Relaxed structures from a DFT study of these cases:
- bis(cyclopentadienyl)cobalt adsorbed on a full inhibitor layer of acetic acid (bound by AcOH → C2H3O2* + ½ H2; 6.8 per nm²) on bare Co(0001)
- the reaction CoCp2 → C10H9Co* + H* (by C-H scission; CoCp2 = bis(cyclopentadienyl)cobalt) at a full inhibitor layer of acetic acid (bound by AcOH → C2H3O2* + ½ H2; 6.8 per nm²) on bare Co(0001)
- the reaction [C2H3O2]* + CoCp2 → C5H5* + [C2H3O2]Co(C5H5)* (CoCp2 = bis(cyclopentadienyl)cobalt) at a full inhibitor layer of acetic acid (bound by AcOH → C2H3O2* + ½ H2; 6.8 per nm²) on bare Co(0001)
- the reaction CoCp2 → Co(C5H5)* + C5H5* (CoCp2 = bis(cyclopentadienyl)cobalt) at a full inhibitor layer of acetic acid (bound by AcOH → C2H3O2* + ½ H2; 6.8 per nm²) on bare Co(0001)
- bis(cyclopentadienyl)cobalt adsorbed on a full inhibitor layer of acetic acid (bound by AcOH → C2H3O2* + ½ H2; 6.8 per nm²), less one molecule per cell, on bare Co(0001)
- the reaction [C2H3O2]* + CoCp2 → C5H5* + [C2H3O2]Co(C5H5)* (CoCp2 = bis(cyclopentadienyl)cobalt) at a full inhibitor layer of acetic acid (bound by AcOH → C2H3O2* + ½ H2; 6.8 per nm²), less one molecule per cell, on bare Co(0001)
- the reaction CoCp2 → C10H9Co* + H* (by C-H scission; CoCp2 = bis(cyclopentadienyl)cobalt) at a full inhibitor layer of acetic acid (bound by AcOH → C2H3O2* + ½ H2; 6.8 per nm²), less one molecule per cell, on bare Co(0001)
- the reaction CoCp2 → Co(C5H5)* + C5H5* (CoCp2 = bis(cyclopentadienyl)cobalt) at a full inhibitor layer of acetic acid (bound by AcOH → C2H3O2* + ½ H2; 6.8 per nm²), less one molecule per cell, on bare Co(0001)

They can include metastable forms and reference structures, such as a clean host or a free molecule. Learned potentials proposed many of the starting structures, and made any amorphous part.

A slab (C28Co113H37O18, net moment 201.9 μB), relaxed in r2SCAN+rVV10 with the first 56 atoms held:
196
Lattice="13.0347 0 0 -6.5174 11.2884 0 0 0 30" pbc="T T F"
Co 3.724 0.537 6
Co 10.242 0.537 6
Co -0.466 1.344 6
Co 6.052 1.344 6
Co 1.862 2.15 6
Co 8.38 2.15 6
Co 4.19 2.957 6
Co 10.707 2.957 6
Co 0 3.763 6
Co 6.517 3.763 6
Co 2.328 4.569 6
Co 8.845 4.569 6
Co -1.862 5.375 6
Co 4.655 5.375 6
Co 0.465 6.182 6
Co 6.983 6.182 6
Co -3.724 6.988 6
Co 2.793 6.988 6
Co -1.397 7.794 6
Co 5.121 7.794 6
Co 0.931 8.601 6
Co 7.448 8.601 6
Co -3.259 9.407 6
Co 3.259 9.407 6
Co -0.931 10.213 6
Co 5.586 10.213 6
Co -5.121 11.02 6
Co 1.397 11.02 6
Co 5.121 0.269 8.001
Co 11.638 0.269 8.001
Co 0.931 1.075 8.001
Co 7.448 1.075 8.001
Co 3.259 1.881 8.001
Co 9.776 1.881 8.001
Co -0.931 2.688 8.001
Co 5.586 2.688 8.001
Co 1.397 3.494 8.001
Co 7.914 3.494 8.001
Co 3.724 4.3 8.001
Co 10.242 4.3 8.001
Co -0.465 5.107 8.001
Co 6.052 5.107 8.001
Co 1.862 5.913 8.001
Co 8.38 5.913 8.001
Co -2.328 6.719 8.001
Co 4.19 6.719 8.001
Co 0 7.526 8.001
Co 6.517 7.526 8.001
Co -4.19 8.332 8.001
Co 2.328 8.332 8.001
Co -1.862 9.138 8.001
Co 4.655 9.138 8.001
Co 0.466 9.945 8.001
Co 6.983 9.945 8.001
Co -3.724 10.751 8.001
Co 2.793 10.751 8.001
Co 10.266 0.569 10.045
Co -0.475 1.355 10.013
Co 1.89 2.178 10.034
Co -0.004 3.8 10.046
Co 7.005 6.175 10.043
Co 0.954 8.612 10.025
Co 7.466 8.607 10.007
Co 3.286 9.408 10.035
Co -5.09 11.016 10.028
Co 1.398 11.053 10.026
Co 3.742 0.561 10.096
Co 6.062 1.354 10.107
Co 8.391 2.163 10.127
Co 4.208 2.971 10.104
Co 10.689 2.979 10.057
Co 6.539 3.748 10.073
Co 2.339 4.588 10.071
Co 8.846 4.571 10.111
Co -1.86 5.389 10.09
Co 4.649 5.359 10.071
Co 0.476 6.184 10.072
Co -3.699 6.972 10.077
Co 2.798 6.983 10.071
Co -1.386 7.8 10.096
Co 5.111 7.808 10.058
Co -3.23 9.431 10.06
Co -0.937 10.228 10.053
Co 5.584 10.216 10.073
Co 0.931 1.076 11.849
Co -0.917 2.692 11.916
Co 6.051 5.114 11.941
Co 6.521 7.539 11.91
Co -4.155 8.335 11.931
Co 0.477 9.946 11.897
Co 7.005 9.963 11.941
Co 2.827 10.739 11.878
Co 11.71 0.274 12.007
Co 3.226 1.892 12.041
Co 1.336 3.479 11.98
Co 10.242 4.29 12.041
Co -0.471 5.166 12.034
Co 8.359 5.933 12.034
Co 4.272 6.707 12.001
Co 0.057 7.581 11.962
Co 2.396 8.341 11.977
Co -1.875 9.157 12.042
Co -3.749 10.788 12.033
Co 5.139 0.257 12.052
Co 7.524 1.019 12.052
Co 9.848 1.84 12.065
Co 5.597 2.679 12.058
Co 7.904 3.499 12.1
Co 3.664 4.296 12.1
Co 1.854 5.968 12.08
Co -2.319 6.744 12.081
Co 4.68 9.174 12.064
H 2.09 4.607 12.934
O 7.595 8.414 13.526
O 0.199 2.823 13.62
C 1.665 7.173 13.605
O 5.284 6.132 13.747
O 12.268 0.191 13.949
O 5.178 0.306 14.011
O 7.846 0.625 13.991
O 2.824 1.844 13.992
O 5.646 2.484 13.995
O 10.142 4.277 13.982
O -2.178 9.138 13.988
O -4.263 10.968 13.957
O 9.888 1.518 14.079
O 8.016 3.622 14.104
O -0.346 4.926 14.091
O 8.025 6.3 14.063
O -2.463 6.932 14.093
O 5.018 9.379 14.075
O 3.895 4.442 14.16
H -0.48 7.214 14.226
C 0.464 7.731 14.235
H 3.774 7.74 14.227
C 2.73 7.991 14.2
C -0.237 3.739 14.425
C 7.706 7.448 14.389
C 2.415 0.789 14.541
C 4.828 5.18 14.501
C 8.86 1.04 14.617
C 5.422 1.399 14.584
C 9.084 4.053 14.617
C -2.379 8.074 14.621
C 5.402 10.458 14.597
C 0.765 8.943 14.944
C 2.177 9.085 14.944
H 0.044 9.621 15.377
H 2.75 9.858 15.425
H 6.394 4.285 15.462
H -1.211 2.332 15.619
C -0.626 3.24 15.78
C 5.55 4.906 15.778
Co 1.647 7.395 15.832
C 7.412 7.82 15.803
H 6.334 7.977 15.876
H 0.952 0.818 16.049
C 2.039 0.856 15.995
H 2.125 4.685 15.993
H 7.904 8.765 16.032
C 8.797 0.973 16.124
C 5.407 1.424 16.088
C 9.136 4.34 16.097
C -2.405 8.177 16.126
C 5.438 10.532 16.105
H 9.634 5.301 16.225
H 5.934 5.806 16.248
H -1.218 3.977 16.309
H 11.763 0.26 16.441
H 2.378 1.786 16.447
H 4.481 1.9 16.412
H 0.263 2.986 16.36
H -2.759 9.16 16.433
H 2.442 0 16.537
H 8.178 0.14 16.454
H 5.452 0.415 16.497
H 8.323 1.889 16.474
H 6.23 2.028 16.464
H 4.923 4.332 16.456
H 8.144 4.365 16.541
H 7.728 7.041 16.491
H -1.376 8.061 16.475
H 4.717 9.84 16.543
H 6.429 10.251 16.458
H 9.79 0.918 16.564
H 9.734 3.583 16.603
C 1.938 5.546 16.62
H -3.001 7.388 16.576
H -0.292 5.672 16.731
H 3.995 6.375 16.929
C 0.669 6.069 17.009
C 2.935 6.453 17.096
C 0.885 7.281 17.727
C 2.288 7.519 17.779
H 0.121 7.928 18.129
H 2.771 8.376 18.222

A slab (C28Co113H37O18, net moment 202.1 μB), relaxed in r2SCAN+rVV10 with the first 56 atoms held:
196
Lattice="13.0347 0 0 -6.5174 11.2884 0 0 0 30" pbc="T T F"
Co 3.724 0.537 6
Co 10.242 0.537 6
Co -0.466 1.344 6
Co 6.052 1.344 6
Co 1.862 2.15 6
Co 8.38 2.15 6
Co 4.19 2.957 6
Co 10.707 2.957 6
Co 0 3.763 6
Co 6.517 3.763 6
Co 2.328 4.569 6
Co 8.845 4.569 6
Co -1.862 5.375 6
Co 4.655 5.375 6
Co 0.465 6.182 6
Co 6.983 6.182 6
Co -3.724 6.988 6
Co 2.793 6.988 6
Co -1.397 7.794 6
Co 5.121 7.794 6
Co 0.931 8.601 6
Co 7.448 8.601 6
Co -3.259 9.407 6
Co 3.259 9.407 6
Co -0.931 10.213 6
Co 5.586 10.213 6
Co -5.121 11.02 6
Co 1.397 11.02 6
Co 5.121 0.269 8.001
Co 11.638 0.269 8.001
Co 0.931 1.075 8.001
Co 7.448 1.075 8.001
Co 3.259 1.881 8.001
Co 9.776 1.881 8.001
Co -0.931 2.688 8.001
Co 5.586 2.688 8.001
Co 1.397 3.494 8.001
Co 7.914 3.494 8.001
Co 3.724 4.3 8.001
Co 10.242 4.3 8.001
Co -0.465 5.107 8.001
Co 6.052 5.107 8.001
Co 1.862 5.913 8.001
Co 8.38 5.913 8.001
Co -2.328 6.719 8.001
Co 4.19 6.719 8.001
Co 0 7.526 8.001
Co 6.517 7.526 8.001
Co -4.19 8.332 8.001
Co 2.328 8.332 8.001
Co -1.862 9.138 8.001
Co 4.655 9.138 8.001
Co 0.466 9.945 8.001
Co 6.983 9.945 8.001
Co -3.724 10.751 8.001
Co 2.793 10.751 8.001
Co 10.263 0.571 10.045
Co -0.465 1.351 10.035
Co 1.871 2.17 10.05
Co 6.977 6.181 10.031
Co 0.955 8.619 10.026
Co 7.458 8.58 10.045
Co 3.282 9.407 10.046
Co -5.107 11.021 10.021
Co 1.401 11.052 10.027
Co 3.741 0.555 10.082
Co 6.066 1.349 10.095
Co 8.393 2.161 10.112
Co 4.21 2.96 10.062
Co 10.707 2.972 10.061
Co -0.003 3.803 10.057
Co 6.538 3.752 10.071
Co 2.328 4.588 10.057
Co 8.864 4.56 10.056
Co -1.855 5.401 10.077
Co 4.664 5.371 10.051
Co 0.483 6.191 10.077
Co -3.691 7.007 10.072
Co 2.794 6.98 10.096
Co -1.387 7.803 10.101
Co 5.123 7.804 10.081
Co -3.252 9.41 10.08
Co -0.942 10.228 10.051
Co 5.572 10.22 10.064
Co 0.951 1.049 11.929
Co -0.896 2.69 11.938
Co 8.38 5.921 11.885
Co 6.977 9.915 11.887
Co 0.475 9.961 11.899
Co 2.829 10.74 11.883
Co 11.674 0.29 12.009
Co 7.524 1.041 12.049
Co 3.248 1.932 11.993
Co 5.61 2.665 12.019
Co 1.357 3.49 12.008
Co 3.674 4.294 12.015
Co 10.263 4.32 12.009
Co 6.058 5.075 11.985
Co -0.484 5.189 12.029
Co 4.202 6.732 11.995
Co 6.529 7.468 11.989
Co 0.053 7.587 11.951
Co -4.252 8.371 12.039
Co 2.386 8.355 12.001
Co -1.873 9.174 12.029
Co -3.715 10.794 12.008
Co 5.133 0.282 12.061
Co 9.826 1.883 12.061
Co 7.92 3.544 12.055
Co 1.838 5.951 12.126
Co -2.358 6.786 12.115
Co 4.707 9.156 12.095
H 2.233 4.56 12.98
O 4.695 5.256 13.487
O 1.732 0.095 13.673
O 0.195 2.882 13.663
C 1.695 7.168 13.664
O 6.676 7.146 13.95
O 11.959 0.323 13.978
O 5.137 0.427 14.029
O 7.794 0.724 14.006
O 2.908 1.957 13.984
O 5.602 2.61 13.972
O 7.967 4.027 14.017
O 10.164 4.393 13.953
O -4.758 8.689 14.001
O -2.069 9.208 13.966
O 9.768 1.754 14.074
O -0.338 5.003 14.068
O -2.56 7.036 14.134
O 5.12 9.409 14.092
H -0.472 7.322 14.18
C 0.495 7.799 14.213
C 2.768 7.976 14.246
H 3.812 7.705 14.296
C 2.237 1.012 14.425
C -0.221 3.829 14.443
C 8.784 1.206 14.623
C 5.359 1.534 14.582
C 9.075 4.307 14.562
C 7.447 7.927 14.564
C -2.387 8.186 14.626
C 5.303 10.544 14.617
C 4.416 4.887 14.752
C 0.81 9.043 14.859
C 2.227 9.135 14.904
O 3.33 4.464 15.081
H 0.099 9.776 15.215
H 6.462 4.751 15.263
H 2.8 9.929 15.351
H -1.38 2.628 15.677
C 5.534 5.082 15.721
C -0.605 3.387 15.818
C 1.98 0.888 15.891
H 5.625 6.145 15.93
Co 1.582 7.541 15.896
H 0.912 0.761 16.045
C 9.124 4.57 16.045
C 8.752 1.132 16.131
C 5.298 1.611 16.082
C 7.371 7.936 16.069
C -2.433 8.373 16.119
C 5.353 10.614 16.125
H 9.626 5.527 16.192
H 0.241 2.919 16.32
H -4.033 11.28 16.261
H 2.341 1.764 16.423
H 4.432 2.219 16.351
H -0.987 4.216 16.405
H 1.577 4.816 16.428
H 6.329 8.004 16.379
H -2.927 9.315 16.351
H 8.159 0.283 16.468
H 11.738 0.349 16.466
H 5.213 0.62 16.525
H 9.758 1.092 16.544
H 8.275 2.039 16.504
H 6.179 2.124 16.462
H 9.737 3.807 16.524
H 8.135 4.578 16.498
H 7.772 6.998 16.454
H -1.404 8.447 16.475
H 7.939 8.763 16.485
H 6.321 10.257 16.47
H 5.317 4.535 16.638
H -2.923 7.548 16.629
H 4.595 9.963 16.565
C 1.547 5.77 16.922
H -0.623 6.289 17.005
H 3.719 6.216 17.134
C 0.399 6.554 17.222
C 2.699 6.526 17.282
C 0.842 7.794 17.776
C 2.267 7.773 17.815
H 0.215 8.619 18.077
H 2.901 8.579 18.152

A slab (C18Co112H27O18, net moment 202.8 μB), relaxed in r2SCAN+rVV10 with the first 56 atoms held:
175
Lattice="13.0347 0 0 -6.5174 11.2884 0 0 0 25" pbc="T T F"
Co 3.724 0.537 6
Co 10.242 0.537 6
Co -0.466 1.344 6
Co 6.052 1.344 6
Co 1.862 2.15 6
Co 8.38 2.15 6
Co 4.19 2.957 6
Co 10.707 2.957 6
Co 0 3.763 6
Co 6.517 3.763 6
Co 2.328 4.569 6
Co 8.845 4.569 6
Co -1.862 5.375 6
Co 4.655 5.375 6
Co 0.465 6.182 6
Co 6.983 6.182 6
Co -3.724 6.988 6
Co 2.793 6.988 6
Co -1.397 7.794 6
Co 5.121 7.794 6
Co 0.931 8.601 6
Co 7.448 8.601 6
Co -3.259 9.407 6
Co 3.259 9.407 6
Co -0.931 10.213 6
Co 5.586 10.213 6
Co -5.121 11.02 6
Co 1.397 11.02 6
Co 5.121 0.269 8.001
Co 11.638 0.269 8.001
Co 0.931 1.075 8.001
Co 7.448 1.075 8.001
Co 3.259 1.881 8.001
Co 9.776 1.881 8.001
Co -0.931 2.688 8.001
Co 5.586 2.688 8.001
Co 1.397 3.494 8.001
Co 7.914 3.494 8.001
Co 3.724 4.3 8.001
Co 10.242 4.3 8.001
Co -0.465 5.107 8.001
Co 6.052 5.107 8.001
Co 1.862 5.913 8.001
Co 8.38 5.913 8.001
Co -2.328 6.719 8.001
Co 4.19 6.719 8.001
Co 0 7.526 8.001
Co 6.517 7.526 8.001
Co -4.19 8.332 8.001
Co 2.328 8.332 8.001
Co -1.862 9.138 8.001
Co 4.655 9.138 8.001
Co 0.466 9.945 8.001
Co 6.983 9.945 8.001
Co -3.724 10.751 8.001
Co 2.793 10.751 8.001
Co 10.269 0.553 10.036
Co 10.715 2.988 10.049
Co 0.476 6.18 10.029
Co 2.811 6.996 10.012
Co -1.382 7.801 10.045
Co 5.148 7.821 10.048
Co 0.947 8.616 10.005
Co 3.292 9.415 10.037
Co -0.932 10.234 10.038
Co -5.108 11.028 10.042
Co 1.411 11.043 10.04
Co 3.747 0.545 10.066
Co -0.468 1.359 10.068
Co 6.065 1.356 10.109
Co 1.874 2.174 10.052
Co 8.369 2.168 10.086
Co 4.224 2.978 10.077
Co 0.015 3.773 10.056
Co 6.537 3.769 10.121
Co 2.349 4.568 10.066
Co 8.852 4.577 10.098
Co -1.86 5.384 10.058
Co 4.682 5.365 10.067
Co 6.995 6.173 10.079
Co -3.725 6.999 10.113
Co 7.478 8.617 10.063
Co -3.257 9.414 10.092
Co 5.573 10.218 10.122
Co 0.965 1.099 11.94
Co 9.798 1.885 11.937
Co 1.886 5.969 11.93
Co 4.185 6.745 11.91
Co 0.061 7.535 11.924
Co 2.328 8.35 11.926
Co 0.487 9.916 11.918
Co 2.817 10.73 11.923
Co 7.485 1.017 12.04
Co 3.273 1.883 11.972
Co -0.944 2.692 11.989
Co 1.433 3.555 12.047
Co 3.698 4.338 12.03
Co 10.266 4.331 12.026
Co -0.444 5.185 11.999
Co 8.378 5.911 12.041
Co -2.275 6.758 12.004
Co 6.531 7.551 11.963
Co -1.829 9.123 11.985
Co 6.979 10.01 12
Co -3.727 10.761 11.993
Co 5.14 0.216 12.051
Co 11.711 0.311 12.133
Co 5.582 2.66 12.08
Co 7.938 3.483 12.1
Co 6.024 5.138 12.067
Co 4.609 9.094 12.09
Co -4.185 8.333 12.173
O -0.057 3.732 13.439
O -2.639 8.085 13.525
O 10.017 0.688 13.614
O 2.045 1.738 13.666
O 7.35 8.115 13.766
O 6.235 10.839 13.753
O 5.191 0.239 14.02
O 7.835 0.697 14.04
O 5.487 2.452 14.037
O 10.299 4.261 13.982
O 3.624 4.503 13.998
O 5.688 5.357 14.021
O 8.36 6.162 14.049
O -3.961 10.877 13.978
O 8.227 3.425 14.066
O 4.718 9.246 14.122
C 9.009 0.593 14.427
C 2.278 0.707 14.431
C 7.706 7.115 14.506
C 5.565 10.059 14.538
C 5.411 1.33 14.613
C 9.277 3.856 14.611
C 4.657 4.917 14.598
H -0.3 7.576 14.598
C -0.053 3.438 14.753
C -2.373 8.073 14.851
H -1.371 6.224 14.964
O -0.669 2.494 15.196
H 0.742 5.374 15.23
C -1.159 7.27 15.205
H 1.856 4.042 15.366
C 0.823 4.34 15.562
O -3.086 8.616 15.658
C 9.327 0.313 15.858
C 2.196 0.947 15.9
C 7.31 7.143 15.943
H 3.114 10.555 15.932
H 6.261 7.425 16.01
C 5.879 10.206 15.99
H 1.163 1.196 16.15
C 5.618 1.312 16.101
C 9.363 3.89 16.109
C 4.635 4.928 16.101
H 6.932 9.958 16.128
H 10.166 0.93 16.176
H 2.8 1.819 16.151
H 6.637 1.653 16.287
H -0.934 7.376 16.264
H 5.749 11.251 16.271
H 2.535 0.07 16.447
H 10.244 3.331 16.43
H 9.505 4.927 16.421
H 4.431 5.944 16.448
H 7.465 6.164 16.389
H 5.473 0.312 16.504
H 8.457 0.473 16.488
H 3.854 4.272 16.48
H 5.608 4.625 16.485
H 7.913 7.887 16.461
H 4.951 2.019 16.592
H 8.462 3.487 16.567
H 0.592 4.246 16.621
H 5.257 9.56 16.604

A slab (C28Co113H37O18, net moment 204.4 μB), relaxed in r2SCAN+rVV10 with the first 56 atoms held:
196
Lattice="13.0347 0 0 -6.5174 11.2884 0 0 0 30" pbc="T T F"
Co 3.724 0.537 6
Co 10.242 0.537 6
Co -0.466 1.344 6
Co 6.052 1.344 6
Co 1.862 2.15 6
Co 8.38 2.15 6
Co 4.19 2.957 6
Co 10.707 2.957 6
Co 0 3.763 6
Co 6.517 3.763 6
Co 2.328 4.569 6
Co 8.845 4.569 6
Co -1.862 5.375 6
Co 4.655 5.375 6
Co 0.465 6.182 6
Co 6.983 6.182 6
Co -3.724 6.988 6
Co 2.793 6.988 6
Co -1.397 7.794 6
Co 5.121 7.794 6
Co 0.931 8.601 6
Co 7.448 8.601 6
Co -3.259 9.407 6
Co 3.259 9.407 6
Co -0.931 10.213 6
Co 5.586 10.213 6
Co -5.121 11.02 6
Co 1.397 11.02 6
Co 5.121 0.269 8.001
Co 11.638 0.269 8.001
Co 0.931 1.075 8.001
Co 7.448 1.075 8.001
Co 3.259 1.881 8.001
Co 9.776 1.881 8.001
Co -0.931 2.688 8.001
Co 5.586 2.688 8.001
Co 1.397 3.494 8.001
Co 7.914 3.494 8.001
Co 3.724 4.3 8.001
Co 10.242 4.3 8.001
Co -0.465 5.107 8.001
Co 6.052 5.107 8.001
Co 1.862 5.913 8.001
Co 8.38 5.913 8.001
Co -2.328 6.719 8.001
Co 4.19 6.719 8.001
Co 0 7.526 8.001
Co 6.517 7.526 8.001
Co -4.19 8.332 8.001
Co 2.328 8.332 8.001
Co -1.862 9.138 8.001
Co 4.655 9.138 8.001
Co 0.466 9.945 8.001
Co 6.983 9.945 8.001
Co -3.724 10.751 8.001
Co 2.793 10.751 8.001
Co 10.255 0.57 10.024
Co -0.462 1.368 10.042
Co 0.011 3.755 10.049
Co -1.88 5.371 10.048
Co 0.482 6.192 10.033
Co 2.799 6.981 10.034
Co 5.147 7.806 10.045
Co 0.943 8.594 10.035
Co 7.442 8.607 10.032
Co -3.229 9.428 10.032
Co 3.281 9.398 10.007
Co -5.099 11.024 10.015
Co 1.388 11.033 10.029
Co 3.74 0.578 10.117
Co 6.063 1.345 10.082
Co 1.918 2.194 10.084
Co 8.378 2.162 10.117
Co 4.213 2.973 10.102
Co 10.707 2.977 10.08
Co 6.534 3.767 10.1
Co 2.336 4.584 10.081
Co 8.84 4.567 10.134
Co 4.679 5.365 10.067
Co 6.992 6.183 10.114
Co -3.718 6.966 10.052
Co -1.387 7.791 10.077
Co -0.934 10.221 10.051
Co 5.588 10.222 10.069
Co 2.82 10.739 11.846
Co 0.963 1.12 11.873
Co -0.47 5.156 11.891
Co 4.201 6.753 11.913
Co -4.213 8.346 11.869
Co 0.452 9.887 11.934
Co 5.137 0.196 12.037
Co 11.704 0.293 12.002
Co 7.501 0.991 12.041
Co 9.819 1.824 12.025
Co 5.611 2.613 12.034
Co -0.912 2.697 12.018
Co 1.36 3.572 12.043
Co 3.722 4.294 12.027
Co 1.876 5.973 12.034
Co -2.327 6.741 12.016
Co 0.035 7.532 11.993
Co 6.52 7.593 12.03
Co 2.373 8.38 11.964
Co -1.891 9.094 12.019
Co 4.643 9.169 11.995
Co 6.997 10.013 11.977
Co -3.733 10.71 11.973
Co 7.936 3.487 12.106
Co 10.276 4.314 12.071
Co 6.033 5.116 12.064
Co 8.371 5.963 12.079
Co 3.202 1.841 12.217
O 6.268 10.941 13.718
O -2.311 7.979 13.754
O 9.976 1.169 13.947
O -4 10.484 13.912
O 5.22 0.187 14.009
O 7.846 0.514 13.978
O -0.761 2.444 13.979
O 5.608 2.382 13.97
O 1.097 3.663 13.995
O 10.232 4.249 14.032
O 3.781 4.298 13.981
O 5.81 5.218 14.031
C 0.489 6.906 14.015
C 2.755 7.389 13.979
O 6.793 7.85 13.973
C 0.624 8.345 13.959
C 2.043 8.636 13.974
O 4.641 9.461 13.997
O 2.659 1.418 14.085
O 8.148 3.44 14.064
C 1.802 6.328 14.081
O 8.379 6.284 14.056
H 3.809 7.304 14.23
H -0.392 6.361 14.316
H -0.11 9.07 14.295
H 2.462 9.564 14.314
C 8.956 0.717 14.539
H 2.016 5.342 14.455
C 5.508 10.221 14.463
C 2.523 0.259 14.581
C 5.49 1.282 14.57
C 0.146 3.075 14.574
C 9.205 3.82 14.63
C 4.791 4.734 14.592
C 7.56 7.065 14.6
C -2.219 8.039 15.021
H -2.292 5.9 15.216
O -2.127 9.147 15.623
C -2.168 6.785 15.834
C 5.703 10.304 15.94
C 9.067 0.364 16
C 2.343 0.17 16.069
C 5.685 1.329 16.057
C 0.074 3.198 16.071
C 9.28 3.709 16.129
C 4.744 4.742 16.095
C 7.488 7.115 16.103
H 2.295 10.6 16.145
H 12.306 0.057 16.247
H 6.644 9.809 16.177
H 6.542 1.967 16.268
H -0.469 4.12 16.304
H 10.066 0.561 16.375
H 1.517 0.808 16.382
H 10.018 2.945 16.38
H 4.468 5.745 16.432
H -1.212 6.77 16.366
H 6.468 7.331 16.414
H -4.349 10.432 16.378
H 5.833 0.332 16.476
H 4.818 1.798 16.525
H -0.48 2.368 16.506
H 1.073 3.271 16.499
H 8.313 3.441 16.549
H 3.993 4.04 16.452
H 5.725 4.504 16.504
H 7.822 6.175 16.536
H 8.133 7.92 16.472
H 4.892 9.805 16.465
H 3.242 0.535 16.567
H 8.342 0.943 16.569
H 9.626 4.645 16.563
H -2.94 6.833 16.602
Co -1.825 9.576 17.416
H 0.088 7.78 18.751
H 0.551 10.428 18.771
C -0.646 8.549 18.94
C -0.403 9.951 18.936
C -2.022 8.342 19.218
C -1.635 10.615 19.22
H 4.741 0.392 19.322
H -2.521 7.386 19.274
C -2.637 9.612 19.384
H -3.677 9.788 19.614
